DFT results

r²SCAN predicts that RbAsF6 (R-3m, No. 166) has a flatness of the equilibrium crystal habit of 1 and an equilibrium crystal shape (ECS) elongation of 1.12.
r²SCAN predicts that Hf9ZrInGa3C6Sb (P3m1, No. 156) has a flatness of the equilibrium crystal habit of 1.69, a Wulff area ratio A_{hkl}/A_total for the dominant form of 47 %, a ⟨γ⟩_Wulff of 1.43 J m-2, a formation energy E_f of 5 nm NPs of -0.634 eV per atom and a Wulff crystal sphericity of 0.82.
r²SCAN gives Na2Si6O13 (P2_1, No. 4) a flatness of the equilibrium crystal habit of 4.14, a Wulff area ratio A_{hkl}/A_total for the dominant form of 70 % and a ⟨γ⟩_Wulff of 0.70 J m-2.
r²SCAN gives V3Ni10Cu5Pb2 (Amm2, No. 38) a flatness of the equilibrium crystal habit of 9.43, a Wulff area ratio A_{hkl}/A_total for the dominant form of 83 %, a ⟨γ⟩_Wulff of 0.50 J m-2 and a Wulff crystal sphericity of 0.46.
r2SCAN+U gives Rb2Ra2Mn3TeO12 (P-3m1, No. 164) a flatness of the equilibrium crystal habit of 1.
r²SCAN gives Ba3VO5 (P4/mmm, No. 123) a flatness of the equilibrium crystal habit of 1.46 and an equilibrium crystal shape (ECS) elongation of 1.
r²SCAN gives Sc2W3O12 (P213) (remark: with most of the surface rearranged) a flatness of the equilibrium crystal habit of 1 and an equilibrium crystal shape (ECS) elongation of 1.
r2SCAN+rVV10 predicts that Ti6Re2Os3Hg5 (Pmmm, No. 47) has a flatness of the equilibrium crystal habit of 3.4, a Wulff area ratio A_{hkl}/A_total for the dominant form of 63 %, a ⟨γ⟩_Wulff of 1.13 J m-2, a formation energy E_f of 5 nm NPs of -0.185 eV per atom and a Wulff crystal sphericity of 0.72.
r2SCAN+rVV10 gives CsRbNi18In16Sb4 (R3m, No. 160) a flatness of the equilibrium crystal habit of 8.18, a Wulff area ratio A_{hkl}/A_total for the dominant form of 82 %, a ⟨γ⟩_Wulff of 0.34 J m-2 and a Wulff crystal sphericity of 0.48.
r2SCAN+rVV10 gives Ag2HgSnSe2S2 (C2, No. 5) a flatness of the equilibrium crystal habit of 1.21, a Wulff area ratio A_{hkl}/A_total for the dominant form of 30 % and a ⟨γ⟩_Wulff of 0.41 J m-2.
r²SCAN gives TaW10Mo3As (P4mm, No. 99) a flatness of the equilibrium crystal habit of 10.28, a Wulff area ratio A_{hkl}/A_total for the dominant form of 84 %, a ⟨γ⟩_Wulff of 0.74 J m-2 and a Wulff crystal sphericity of 0.43.
r²SCAN predicts that HfZr7Si10Se2 (Amm2) has a flatness of the equilibrium crystal habit of 5.17 and a ⟨γ⟩_Wulff of 0.62 J m-2.